Within DFT-r2SCAN, a neutral Ti vacancy defect (Vac_Ti) in TiAl5 (Cmmm, No. 65) (in the aluminum-rich limit, using a cell of 36 atoms) is found to have a defect formation enthalpy ΔHf of 0.1 eV.
Within vdW-DF-cx, CaMg5La4 (P4/mmm, No. 123) is found to have a density of states within about 0.2 eV of the Fermi energy of 0.965 states/eV per atom.
A neutral Si-on-Mn antisite (Si_Mn) (site 2 of 2) in Na2MnSiSe4 (P-4, No. 81) (32-atom supercell, elemental reference states) was studied in SCAN (remark: doubtful: it includes the strain energy of another functional's geometry), where its defect formation enthalpy ΔHf equals 3.1 eV.
Within HISS, a (100)-oriented ScRu2P2 surface (I4/mmm, No. 139) (film 4.0 angstroms in thickness) is found to have a calculated Eg of 0.0 eV.
a (10-10)-oriented Pd5Ni surface (R32, No. 155) (film 8.1 angstroms in thickness) was studied in GAM, where its E_vac − EF equals 4.5 eV.
TiZnGa (P-6m2, No. 187) was studied in r²SCAN+SOC, where its density of states within about 0.4 eV of the Fermi energy equals 0.426 states/eV per atom.
a (100)-oriented Cd3Hg2S4Se surface (I-4m2, No. 119) (film 8.3 angstroms in thickness) was studied in HISS, where its calculated min. direct gap equals 2.122 eV.
A neutral Mo-on-Nb antisite (Mo_Nb) (next to 4 Mo and 4 W) in Nb3W2Mo (P4mm, No. 99) (24-atom supercell, elemental reference states) was studied in vdW-DF3-opt1, where its defect formation enthalpy ΔHf equals 0.0 eV.
Within DFT-HSE06, Hf substituting for Zr in Zr2Ti3VC6 (P4/mmm) (1 in 8) is found to have a substitutional energy of -0.2 eV.
Within DFT-PBEsol, a (101)-oriented Mn8Co surface (I4/mmm, No. 139) (film 9.4 angstroms in thickness) (remark: doubtful) is found to have a surface energy of 3.4 J m-2.
A Cd-for-Li substitution (Cd_Li) in Li2CuAsS4 (I-42m, No. 121) (1/8 substitution) was studied in DFT-HSE06, where its calculated largest energy gap near the Fermi level equals 1.512 eV and its calculated HOMO-LUMO gap equals 0.000 eV.
Sc8S4AsSe7 (C2, No. 5) (distant dopant pair) was studied in DFT-HSE06, where its calculated largest energy gap near the Fermi level equals 0.465 eV and its calculated HOMO-LUMO gap equals 0.000 eV.
Within DFT-HSE06, a (001)-oriented HfCoSi surface (Pnma, No. 62) (film 10.5 angstroms in thickness) is found to have a calculated Eg of 0.0 eV.
A C-for-N substitution (C_N) (site 1 of 4) in ordered In0.25Al0.75N (P2_1, No. 4) (1/16 substitution) was studied in DFT-r2SCAN, where its calculated largest energy gap near the Fermi level equals 1.842 eV and its calculated HOMO-LUMO gap equals 0.829 eV.
Within vdW-DF3-opt2, Hf2ZrTiO2 (C2/m, No. 12) (remark: doubtful: it includes the strain energy of another functional's geometry) is found to have an energy of mixing ΔE_mix (reference states: HfTiO and HfZrO, both in space group P2/m) of 27.70 meV/atom.
HfSe2 (R-3m, No. 166) was studied in r²SCAN+D3(BJ) (remark: doubtful), where its mean atomic volume equals 26 Å³/atom.